According to HSE06, the C-for-Si substitution in the near-interface region of SiO2 on polar-oriented 4H-SiC (depth 3.2 Å in 4H-SiC from interface 1, Si-face (0001) 4H-SiC/SiO2, 4-fold C-coordinated site) (remark: one site in one model; one charge is only metastable; this method missed its lab check) has a defect level (0/-1) above E_V of a-SiO2 of 5.53 eV and a (0/-1) charge transition level below the CBM of amorphous SiO2 of 1.94 eV.